Simulation summary

WAlO4 in Cmmm, Zr substituting for W, 1 in 4 by WC (remark: doubtful: the cells may differ in a second way, such as a distortion that only some of them made, so their differences needn't come from the stated change) → density of states within about 0.4 eV of the Fermi level 0.017 states/eV per atom
TiNb<sub>2</sub>WC<sub>2</sub> in Pm, neutral titanium interstitial (Ti<sub>i</sub>), 24-atom cell by r2SCAN+SOC → density of states within about 0.4 eV of the Fermi level 0.449 states/eV per atom
Nb<sub>2</sub>W<sub>2</sub>CN<sub>3</sub> in P3m1, substitutional bismuth on the tungsten site (BiW) (site 1 of 4), 8.33% Bi by SCAN+rVV10 → density of states within about 0.4 eV of the Fermi level 0.262 states/eV per atom
BaMgZn<sub>2</sub>Al<sub>2</sub> in P-3m1 by N12 → density of states within about 0.4 eV of the Fermi level 0.457 states/eV per atom